{"compound": "MgCp2 adsorbed on bare rutile SnO2(110)", "system": "associative (non-dissociative) adsorption at 0.78 nm⁻²", "method": "r2SCAN+rVV10", "remark": "partly dissociated, with a bond stretched by over 18%", "closest bonding distance of adsorbate C to surface Sn [Å]": 2.39, "closest bonding distance of adsorbate Mg to surface O [Å]": 1.93, "largest-magnitude change in Mg-C bond length on adsorption (signed) [Å]": 1.740, "largest change in d(C–C) from the free to the adsorbed molecule [Å]": 0.062, "largest-magnitude change in C-H bond length on adsorption (signed) [Å]": 0.018}